We ran r2SCAN meta-GGA on GaAlBP₃ in P3m1, No. 156 (under biaxial strain of +1.5% in the (0001) plane, other dimensions fixed) and found that its nearest-neighbor distance averaged over all atoms is 2.187 Å, its min. P–1NN distance is 1.978 Å and its distance from P to its farthest first-shell neighbor is 2.358 Å.

When Al in P6̄2m, No. 189 is calculated with r2SCAN meta-GGA, the lattice constant a is 7.731 Å, the c is 2.832 Å, the density is 2.751 g/cc and the nearest-neighbor distance averaged over all atoms is 2.752 Å. In experiments on Al (Fm-3m), the density is 2.71 g/cm³ (rolled).

We ran DFT-LDA on reidite (ZrSiO₄) and found that its ΔE_f is -3.52 eV atom⁻¹. In experiments on ZrSiO4 (phase not stated), the formation enthalpy is -2036 kJ/mol, or -3.517 eV/atom (298 K).

We ran WC on BaAu₂Sn in R3̄m, No. 166 and found that its ΔE_f is -0.58 eV atom⁻¹.

When ordered Ga₀.₇₅Al₀.₂₅P₀.₂₅Sb₀.₇₅ in Cm, No. 8 (+1% equibiaxial strain in (010)) is calculated with DFT (PBEsol), the average volume per atom is 26.7 Å³ per atom.

When TaVNi6 in Cmmm (+3% uniaxial strain along [100]) is calculated with r2SCAN meta-GGA, the minimum optical phonon frequency ω_min at the Γ point (imaginary modes negative) is 104.0 cm⁻¹.

We ran PBE0 on K₂NiBr₅ in I4mm, No. 107 and found that its magnetic moment per atom is 0.12 μB per atom.

When ordered HfS₁.₅Se₀.₅ in C2/m, No. 12 is calculated with PET-MAD-S 1.6+D3(BJ) (machine-learned potential), the average volume per atom is 23.6 Å³ per atom.

We ran r2SCAN+rVV10 on ordered Hf₀.₇₅Zr₀.₂₅Se₂ in P3̄m1, No. 164 (remark: without LO-TO splitting) and found that its top zone-centre optical mode is 267 cm⁻¹.

When TiSiN₂O in Cc, No. 9 is calculated with r2SCAN meta-GGA, the G_VRH is 48.72 GPa, the isotropic Young's modulus in the Voigt–Reuss–Hill (VRH) scheme is 127.7 GPa, the Poisson's ratio (Voigt–Reuss–Hill average) is 0.310, the longitudinal acoustic velocity (polycrystalline average) is 7.908 km/s and the transverse wave speed c_T in a polycrystalline solid is 4.150 km/s.

When AgAlO₂ in I4̄2d, No. 122 is calculated with MACE-MPA-0 (machine-learned potential), the ΔE_f is -2.02 eV atom⁻¹.

We ran HISS on ScZnGaAl in Pmmm and found that its calculated E_g is 0.00 eV.